Computed values

Task: estimate the harmonic transition-state theory on RPBE//rev-vdW-DF2 result for the reaction Ni(CH2CHCH2)(Cp)* + H* → Ni(Cp)* + CH3CHCH2* on Ni/Si-terminated NiSi(010) (axes b < a < c) (remark: a lower path, on which other bonds change too, may exist; the barrier may be far too high, as the path may not begin at the reactant's lowest pose; only an estimate, as no saddle converged).
Answer: log10 of the site-normalized forward rate constant in s⁻¹ at unit coverages, 200 °C 6.2, log10 of the site-normalized forward rate constant in s⁻¹ at unit coverages, 300 °C 7.5, log10 of the site-normalized forward rate constant in s⁻¹ at unit coverages, 400 °C 8.4 and log10 of the reverse rate constant in s⁻¹ at 300 °C, per site at unit coverages -10.1

Q: What does LAK on r²SCAN geometries give for an In atom (with a share of the trapped electrons; neighbours O at 2.10, 2.16, 2.24 and 2.61 Å; H at 2.42 Å; nearest metal Zn at 2.63 Å; 1.6 Å from the defect) at an O vacancy with one H 2.0 Å away (charge -1; as H on metal; the missing O was bonded to 1 In and 3 Zn; the metals nearest to the vacant site are In at 1.6 Å, Zn at 1.9 Å, Zn at 2.1 Å, Zn at 2.6 Å and Zn at 3.3 Å) in amorphous In-Zn oxide (In:Zn = 1:1) (remark: such values missed their lab check, which had only other elements; a learned potential made the glass; it may ionize in a larger cell; metals trap two of the electrons, and in HSE06 such forms are almost never as stable as charge +1)?
A: The C_Q(¹¹⁵In) is -340 MHz and the asymmetry parameter η of the electric field gradient tensor is 0.56.

Task: estimate the HSE06 on r²SCAN geometries result for an O atom (bonded to 1 In and 3 Zn; to 1 In and 2 Zn without the defect; 2.95 Å from the defect) at interstitial H (charge -1; as H on metal; nearest metals Zn at 1.7 Å, Zn at 1.7 Å, Zn at 2.6 Å, Zn at 2.7 Å and Zn at 3.0 Å) in amorphous In-Ga-Zn oxide (In:Ga:Zn = 2:1:3) (remark: such values missed their lab check; a learned potential made the glass; usually not the lowest form at this charge; includes a lasting rearrangement of the glass).
Answer: nuclear quadrupole coupling constant C_Q of ¹⁷O 2.16 MHz

Q: What does HSE06 give for C on O's site next to Ca on Hf's site in monoclinic HfO2 (space group P21/c) (charge -1, spin 1/2, on the O site with 3 Hf at a mean 2.08 Å, about C1 symmetry, nucleus: C with 1 O at 1.47 Å and 2 Hf at 2.14 to 2.22 Å, part of the defect and with the most spin)?
A: The smallest-magnitude principal component of the carbon-13 HFC tensor is 13.4 MHz, the A(¹³C) principal value (second largest in magnitude) is 19.8 MHz, the A(¹³C) principal value (largest in magnitude) is 209 MHz and the core spin-polarisation contribution to the ¹³C Fermi contact term is -72.5 MHz.